Simulation summary

compound; space group; case; theory; remark; result
indium gallium zinc oxide InGaZnO4; P2/m; technetium-for-gallium substitution, Ga and Zn ordered in rows, charge +3, spin 1/2, about Cs symmetry, nucleus: In with 6 O at 2.11 to 2.37 Å, 3.7 Å from the atom with the most spin, mean of 2 alike; PBEsol on HSE06 geometries; the sign means little, as η is near 1; quadrupole coupling eQVzz/h of ¹¹⁵In 178 MHz
non-crystalline SiO2 with 4.1 surface OH groups per square nanometer; -; "reaction O-H* + HfCl4 → O-HfCl3* + HCl at a full inhibitor layer of butylphosphonic acid (bound by BuPO3H2 + OH* → PC4H10O3* + H2O; 3.4 per nm²), 1.45 nm² cell, gas at 10 Pa"; transition-state theory on rev-vdW-DF2//r2SCAN+rVV10; "not checked against measurements; an unconfirmed saddle; one patch of a glass that a learned potential made; the slab has a lower form; with estimated vibrations"; log10 of the rate constant of the reaction from the adsorbed state in s⁻¹ (250 °C) -10.2